Relaxed structures from a DFT study of C on As's site at the B core of the 90° Shockley partial in BAs (F-43m)

They can include metastable forms and reference structures, such as a clean host or a free molecule. Learned potentials proposed many of the starting structures, and made any amorphous part.

The defect in the dipole's cell (As287B288C, charge -1), relaxed in r2SCAN:
576
Lattice="16.5858 -16.6472 0.0114 18.557 16.6472 -0.0169 0 0 13.5337" pbc="T T T"
As 13.294 -11.441 0.016
As 19.173 -11.434 0.007
B 15.249 -10.74 0.016
As 9.283 -8.673 0.015
As 15.21 -8.658 0.013
B 17.169 -7.97 0.012
As 17.183 -5.894 0.012
As 22.987 -5.921 0.004
B 24.933 -5.263 0.02
B 7.255 -5.152 0.003
B 13.266 -5.175 0.007
B 19.147 -5.207 0.009
As 24.964 -3.211 0.03
As 13.34 -3.087 0.008
As 19.225 -3.132 0.01
B 21.196 -2.45 0.001
B 3.218 -2.42 0.019
B 15.355 -2.416 0.009
As 15.567 -0.341 0.022
B 17.554 0.349 0.005
B 0.993 0.354 0.029
As 17.785 2.423 0.009
As 30.004 2.378 0.016
As 12.039 2.555 0.015
B 25.824 3.017 0.035
B 19.777 3.119 0.006
B 31.946 3.128 0.009
B 13.983 3.176 0.005
As 25.849 5.137 0.016
As 14.067 5.226 0.008
As 19.885 5.195 0.006
B 27.842 5.849 0.004
B 16.012 5.902 0.005
B 21.869 5.879 0.008
As 10.248 7.975 -0.007
As 16.048 7.963 0.006
As 21.905 7.966 0.005
B 12.187 8.636 0.015
B 17.99 8.661 0.002
B 23.874 8.662 0.009
As 12.181 10.675 0.032
As 17.976 10.733 0
As 23.86 10.762 0
B 14.102 11.374 -0.004
B 19.914 11.437 -0.001
As 19.842 13.513 -0.002
B 15.942 14.18 -0.008
B 26.906 -2.583 0.108
As 2.995 -0.332 0.057
B 6.737 0.403 0.064
B 11.594 0.57 0.294
As 27.211 -0.588 0.408
B 9.94 0.566 0.983
As 29.491 -0.554 1.546
As 9.32 2.541 1.529
B 10.281 -5.118 1.646
As 10.301 -2.998 1.583
B 7.366 5.965 1.642
As 14.427 -14.213 1.706
B 16.361 -13.502 1.704
As 16.252 -11.431 1.705
As 22.049 -11.409 1.685
B 12.264 -10.782 1.707
B 18.19 -10.739 1.701
As 12.241 -8.67 1.699
As 18.147 -8.668 1.7
As 23.933 -8.653 1.679
B 8.291 -7.955 1.706
B 14.218 -7.97 1.706
B 20.092 -7.981 1.694
B 25.874 -8.005 1.696
As 25.873 -5.977 1.706
As 14.232 -5.875 1.706
As 20.101 -5.911 1.697
As 8.289 -5.826 1.692
B 16.217 -5.197 1.706
B 22.047 -5.222 1.697
As 22.111 -3.155 1.698
As 4.246 -3.096 1.713
As 16.294 -3.116 1.708
B 29.702 -2.581 1.697
B 24.063 -2.493 1.714
B 6.2 -2.354 1.722
B 12.385 -2.351 1.681
B 18.285 -2.431 1.701
As 18.477 -0.356 1.693
As 24.236 -0.408 1.682
B 20.48 0.341 1.668
B 33.236 0.348 1.683
B 14.689 0.365 1.725
As 14.886 2.44 1.701
As 20.738 2.411 1.691
As 3.655 2.455 1.698
B 28.879 2.985 1.705
B 16.852 3.125 1.701
B 22.776 3.077 1.692
B 5.531 3.187 1.656
B 11.171 3.304 1.687
As 28.832 5.123 1.695
As 16.958 5.197 1.698
As 22.856 5.17 1.696
As 11.198 5.307 1.693
B 24.859 5.838 1.716
B 13.136 5.934 1.699
B 18.921 5.892 1.697
As 13.156 7.97 1.705
As 18.962 7.968 1.696
As 24.877 7.96 1.701
B 15.086 8.656 1.698
B 20.922 8.666 1.695
As 15.072 10.711 1.697
As 20.91 10.75 1.693
B 16.993 11.42 1.692
B 22.864 11.463 1.693
As 16.922 13.488 1.686
B 18.832 14.203 1.688
As 18.622 16.294 1.694
B 27.803 -5.321 1.755
As 27.799 -3.293 1.798
As 12.722 -0.28 1.765
B 3.968 0.378 1.763
As 26.74 2.315 1.776
As 6.036 -0.257 1.855
B 26.193 0.284 1.936
As 9.839 -0.236 3.022
B 9.404 -2.296 3.287
As 32.283 -0.381 3.343
B 23.301 0.305 3.345
B 30.241 0.311 3.317
B 8.35 3.274 3.251
As 8.329 5.296 3.315
As 17.349 -14.204 3.404
B 19.26 -13.494 3.407
As 13.293 -11.448 3.397
As 19.163 -11.431 3.398
B 15.25 -10.747 3.397
B 21.084 -10.734 3.393
As 9.28 -8.675 3.397
As 15.212 -8.664 3.395
As 21.046 -8.677 3.391
B 11.253 -7.95 3.385
B 17.172 -7.976 3.395
B 22.973 -7.986 3.378
As 17.185 -5.899 3.394
As 22.973 -5.947 3.387
As 11.258 -5.83 3.367
B 24.914 -5.319 3.392
B 13.254 -5.159 3.397
B 19.149 -5.215 3.392
B 7.308 -5.102 3.395
As 24.928 -3.3 3.398
As 30.642 -3.208 3.408
As 13.308 -3.062 3.406
As 19.224 -3.139 3.39
As 7.295 -2.965 3.388
B 3.199 -2.429 3.398
B 15.339 -2.408 3.404
B 21.186 -2.448 3.386
As 21.347 -0.371 3.372
As 2.975 -0.336 3.411
As 15.547 -0.334 3.44
B 0.999 0.357 3.389
B 11.783 0.395 3.441
B 17.559 0.351 3.41
As 17.787 2.424 3.394
As 23.712 2.365 3.414
As 29.978 2.386 3.377
As 12.018 2.481 3.375
As 6.472 2.555 3.395
B 13.967 3.14 3.393
B 19.782 3.116 3.386
B 31.945 3.118 3.378
As 25.844 5.131 3.433
As 14.057 5.206 3.39
As 19.889 5.195 3.387
B 27.841 5.843 3.395
B 16.006 5.889 3.39
B 21.875 5.881 3.387
B 10.248 5.967 3.378
As 10.25 7.991 3.389
As 16.044 7.954 3.388
As 21.912 7.974 3.385
B 12.192 8.637 3.402
B 17.986 8.655 3.387
B 23.889 8.678 3.389
As 12.188 10.669 3.421
As 17.972 10.728 3.384
As 23.886 10.791 3.382
B 14.101 11.384 3.396
B 19.908 11.43 3.383
As 19.831 13.506 3.379
B 15.94 14.182 3.376
B 26.825 -2.594 3.506
B 25.814 3.01 3.476
B 6.923 0.561 3.685
As 26.515 -0.591 3.809
B 8.565 0.554 4.4
As 24.224 -0.565 4.93
As 9.179 2.52 4.932
As 10.289 -3.004 5.038
B 33.226 0.346 5.048
B 7.374 5.948 5.035
As 14.413 -14.216 5.094
B 16.354 -13.509 5.103
As 16.247 -11.436 5.095
As 22.045 -11.402 5.101
B 12.288 -10.748 5.088
B 18.186 -10.744 5.096
As 12.256 -8.652 5.078
As 18.143 -8.673 5.09
As 23.937 -8.658 5.068
B 8.289 -7.96 5.09
B 14.227 -7.961 5.085
B 20.086 -7.99 5.09
B 25.872 -7.99 5.089
As 25.873 -5.96 5.098
As 14.24 -5.873 5.083
As 20.092 -5.925 5.087
As 8.289 -5.835 5.085
B 27.807 -5.307 5.124
B 16.223 -5.196 5.085
B 22.033 -5.244 5.078
B 10.276 -5.122 5.064
As 22.08 -3.195 5.078
As 4.225 -3.115 5.084
As 16.304 -3.119 5.086
B 24.021 -2.579 5.074
B 29.661 -2.506 5.087
B 6.158 -2.36 5.079
B 18.292 -2.429 5.082
B 12.336 -2.347 5.119
As 18.488 -0.354 5.092
As 29.481 -0.411 5.055
B 20.469 0.347 5.072
B 3.846 0.373 5.118
B 14.569 0.37 5.147
As 14.867 2.439 5.098
As 20.725 2.418 5.083
As 3.652 2.461 5.098
B 16.846 3.12 5.086
B 22.745 3.099 5.084
B 28.959 3.089 5.095
B 5.534 3.205 5.128
B 11.117 3.173 5.062
As 11.169 5.232 5.066
As 16.955 5.195 5.083
As 22.846 5.183 5.084
As 28.883 5.178 5.082
B 13.114 5.898 5.083
B 18.921 5.887 5.08
B 24.845 5.861 5.1
As 13.143 7.948 5.089
As 18.961 7.964 5.078
As 24.871 7.97 5.085
B 15.081 8.637 5.08
B 20.92 8.658 5.078
As 15.073 10.692 5.078
As 20.905 10.742 5.074
B 16.991 11.417 5.075
B 22.856 11.449 5.074
As 16.925 13.491 5.07
B 18.839 14.203 5.072
As 18.636 16.295 5.06
As 27.797 -3.275 5.159
As 5.799 -0.279 5.166
As 12.487 -0.258 5.242
As 26.99 2.35 5.164
B 27.53 0.307 5.324
As 8.667 -0.269 6.402
B 9.135 -2.324 6.66
As 21.426 -0.379 6.729
As 32.358 -0.376 6.748
B 23.479 0.306 6.701
B 30.415 0.306 6.716
As 23.751 2.374 6.745
B 8.344 3.244 6.666
As 8.317 5.274 6.725
As 17.368 -14.205 6.807
B 19.299 -13.5 6.824
As 13.294 -11.441 6.783
As 19.173 -11.434 6.792
B 15.249 -10.74 6.785
B 21.096 -10.744 6.807
As 9.283 -8.673 6.782
As 15.21 -8.658 6.78
As 21.054 -8.676 6.789
B 11.259 -7.96 6.768
B 17.169 -7.97 6.781
B 22.981 -7.968 6.763
As 11.271 -5.851 6.751
As 17.183 -5.893 6.779
As 22.987 -5.921 6.771
B 24.933 -5.263 6.788
B 7.255 -5.157 6.778
B 13.266 -5.174 6.775
B 19.147 -5.207 6.776
As 24.964 -3.211 6.797
As 30.642 -3.225 6.762
As 7.187 -3.06 6.773
As 13.339 -3.086 6.776
As 19.224 -3.132 6.776
B 21.196 -2.45 6.768
B 3.217 -2.421 6.791
B 15.354 -2.416 6.777
As 2.992 -0.331 6.833
As 15.564 -0.341 6.792
B 17.552 0.349 6.773
B 0.993 0.354 6.8
B 6.736 0.393 6.837
As 17.784 2.422 6.777
As 30.004 2.378 6.782
As 12.027 2.553 6.806
B 25.824 3.017 6.801
B 19.776 3.118 6.774
B 31.947 3.128 6.777
B 13.974 3.175 6.784
As 25.849 5.137 6.782
As 14.064 5.224 6.779
As 19.885 5.194 6.774
B 27.842 5.849 6.771
B 10.242 5.94 6.755
B 16.01 5.901 6.774
B 21.869 5.878 6.776
As 10.247 7.971 6.763
As 16.047 7.961 6.774
As 21.904 7.965 6.773
B 12.186 8.634 6.783
B 17.989 8.66 6.77
B 23.874 8.66 6.777
As 12.18 10.673 6.799
As 17.975 10.732 6.768
As 23.859 10.759 6.769
B 14.102 11.372 6.763
B 19.913 11.436 6.767
As 19.841 13.512 6.768
B 15.941 14.179 6.759
B 26.906 -2.583 6.875
As 6.497 2.48 6.854
B 11.585 0.568 7.067
As 27.212 -0.588 7.175
B 9.931 0.568 7.757
As 29.491 -0.555 8.312
As 9.253 2.522 8.333
As 23.931 -8.654 8.447
B 10.281 -5.116 8.416
As 10.3 -2.995 8.357
As 24.236 -0.408 8.449
B 20.48 0.342 8.435
B 33.234 0.346 8.45
B 7.36 5.971 8.416
As 14.418 -14.214 8.476
B 16.346 -13.504 8.482
As 22.072 -11.46 8.506
As 16.248 -11.431 8.476
B 12.262 -10.781 8.473
B 18.186 -10.737 8.477
As 12.24 -8.669 8.465
As 18.145 -8.665 8.471
B 8.292 -7.957 8.475
B 14.217 -7.969 8.473
B 20.087 -7.968 8.47
B 25.871 -8.007 8.464
As 25.873 -5.979 8.473
As 14.232 -5.875 8.473
As 20.099 -5.904 8.467
As 8.29 -5.829 8.462
B 27.802 -5.322 8.522
B 16.216 -5.196 8.472
B 22.047 -5.22 8.464
As 22.112 -3.154 8.465
As 4.252 -3.084 8.485
As 16.294 -3.116 8.475
B 29.701 -2.581 8.463
B 24.064 -2.492 8.481
B 12.382 -2.351 8.45
B 18.284 -2.43 8.467
B 6.205 -2.318 8.507
As 18.477 -0.355 8.459
As 12.709 -0.28 8.54
B 3.966 0.378 8.534
B 14.681 0.364 8.495
As 26.74 2.315 8.542
As 14.884 2.44 8.473
As 20.739 2.411 8.457
As 3.725 2.455 8.53
B 28.877 2.985 8.47
B 16.851 3.124 8.469
B 22.777 3.077 8.459
B 11.121 3.292 8.475
As 28.832 5.123 8.461
As 16.958 5.197 8.466
As 22.856 5.17 8.463
As 11.184 5.295 8.466
B 24.859 5.838 8.483
B 13.126 5.927 8.468
B 18.922 5.892 8.464
As 13.149 7.964 8.474
As 18.963 7.969 8.463
As 24.878 7.96 8.469
B 15.082 8.652 8.466
B 20.923 8.668 8.462
As 15.069 10.708 8.464
As 20.912 10.753 8.461
B 16.99 11.417 8.459
B 22.867 11.47 8.461
As 16.919 13.485 8.453
B 18.829 14.2 8.456
As 18.62 16.291 8.463
As 27.799 -3.294 8.565
As 6.032 -0.198 8.648
B 26.193 0.285 8.703
B 5.693 3.083 8.763
As 9.804 -0.218 9.795
B 22.971 -7.982 10.144
As 11.258 -5.83 10.135
B 9.396 -2.285 10.059
As 21.348 -0.371 10.139
As 32.281 -0.384 10.11
B 23.302 0.305 10.112
B 30.239 0.311 10.083
As 29.972 2.386 10.143
As 12.003 2.482 10.144
B 31.934 3.117 10.144
B 8.037 3.188 10.054
As 8.284 5.249 10.078
B 10.216 5.934 10.144
As 23.889 10.795 10.149
B 19.907 11.43 10.15
As 19.829 13.504 10.146
B 15.937 14.179 10.143
As 17.343 -14.206 10.171
B 19.25 -13.503 10.174
As 13.289 -11.448 10.163
As 19.168 -11.434 10.165
B 15.245 -10.745 10.164
B 21.088 -10.722 10.159
As 9.281 -8.677 10.164
As 15.209 -8.663 10.162
As 21.043 -8.672 10.157
B 11.253 -7.95 10.152
B 17.168 -7.973 10.161
As 17.184 -5.897 10.161
As 22.973 -5.945 10.154
B 24.914 -5.318 10.158
B 13.254 -5.159 10.164
B 19.146 -5.208 10.159
B 7.309 -5.098 10.162
As 24.928 -3.299 10.164
As 30.639 -3.212 10.174
As 13.308 -3.062 10.173
As 19.223 -3.135 10.157
As 7.3 -2.958 10.154
B 3.195 -2.427 10.165
B 15.339 -2.409 10.171
B 21.186 -2.447 10.153
As 2.973 -0.34 10.177
As 15.546 -0.335 10.207
B 0.997 0.355 10.155
B 11.76 0.397 10.214
B 17.559 0.351 10.176
As 17.79 2.424 10.16
As 23.713 2.365 10.181
C 6.495 2.59 10.179
B 25.814 3.01 10.243
B 13.958 3.139 10.16
B 19.784 3.116 10.153
As 25.844 5.131 10.2
As 14.054 5.205 10.157
As 19.89 5.196 10.153
B 27.841 5.842 10.162
B 16.004 5.888 10.156
B 21.876 5.882 10.153
As 10.233 7.97 10.155
As 16.043 7.953 10.155
As 21.914 7.976 10.152
B 12.18 8.625 10.169
B 17.985 8.655 10.154
B 23.89 8.68 10.156
As 12.182 10.661 10.188
As 17.971 10.727 10.151
B 14.096 11.378 10.163
B 26.825 -2.594 10.273
B 6.873 0.913 10.44
As 26.515 -0.591 10.575
B 8.523 0.643 11.142
B 5.69 3.107 11.572
As 24.224 -0.564 11.697
As 9.139 2.562 11.679
As 22.069 -11.451 11.815
As 12.256 -8.653 11.845
As 23.935 -8.656 11.832
B 20.081 -7.978 11.848
As 14.24 -5.873 11.85
As 8.29 -5.835 11.85
B 22.032 -5.243 11.845
B 10.275 -5.12 11.831
As 22.081 -3.194 11.845
As 4.235 -3.096 11.845
As 10.288 -2.999 11.804
B 24.021 -2.578 11.841
B 6.168 -2.316 11.823
As 29.481 -0.411 11.822
B 20.47 0.347 11.839
B 33.224 0.345 11.813
As 3.714 2.458 11.804
B 16.849 3.12 11.85
B 11.092 3.188 11.814
As 11.166 5.237 11.828
As 16.957 5.196 11.848
As 28.882 5.177 11.849
B 13.111 5.9 11.847
B 18.923 5.889 11.846
B 7.369 5.957 11.79
As 18.963 7.966 11.844
B 15.08 8.637 11.846
B 20.923 8.662 11.844
As 15.072 10.692 11.845
As 20.909 10.748 11.84
B 16.99 11.417 11.841
B 22.862 11.461 11.839
As 16.924 13.489 11.837
B 18.837 14.201 11.837
As 18.635 16.292 11.825
As 14.403 -14.217 11.857
B 16.338 -13.51 11.859
As 16.243 -11.436 11.857
B 12.286 -10.748 11.855
B 18.182 -10.742 11.854
As 18.141 -8.671 11.854
B 8.289 -7.96 11.856
B 14.226 -7.961 11.852
B 25.869 -7.99 11.854
As 25.872 -5.96 11.863
As 20.089 -5.918 11.851
B 27.806 -5.307 11.89
B 16.222 -5.196 11.852
As 27.797 -3.275 11.926
As 16.304 -3.119 11.853
B 29.66 -2.506 11.854
B 18.293 -2.428 11.85
B 12.335 -2.347 11.886
As 18.489 -0.354 11.858
As 5.808 -0.214 11.89
B 3.842 0.374 11.878
B 14.569 0.37 11.911
As 26.989 2.35 11.931
As 14.873 2.439 11.858
As 20.726 2.418 11.85
B 22.746 3.099 11.851
B 28.958 3.089 11.863
As 22.846 5.184 11.851
B 24.845 5.861 11.867
As 13.141 7.948 11.855
As 24.872 7.97 11.852
As 12.485 -0.258 12.007
B 27.53 0.307 12.091
As 8.661 -0.245 13.148
B 9.134 -2.31 13.421
B 8.348 3.257 13.436
As 17.365 -14.205 13.54
B 19.295 -13.501 13.524
B 21.096 -10.744 13.517
As 21.054 -8.677 13.529
B 11.259 -7.961 13.534
B 22.981 -7.968 13.525
As 11.272 -5.852 13.516
As 30.642 -3.224 13.529
As 7.188 -3.052 13.522
As 21.426 -0.379 13.497
As 32.358 -0.375 13.515
B 23.479 0.306 13.468
B 30.415 0.306 13.484
As 23.751 2.374 13.512
As 6.499 2.484 13.468
As 8.318 5.283 13.481
B 10.244 5.946 13.519
